Calculated properties

Crystal & System & Theory & Remark & d$_{min}$(F–host) [Å] & F coordination number \\
\hline
an extra F atom in amorphous Ta75Si25 & mean over cells, at the most stable site & r2SCAN & a most stable site has a host atom moved to another place, and a lower one may have been missed; a learned potential made the glass & 2.11 & 4 \\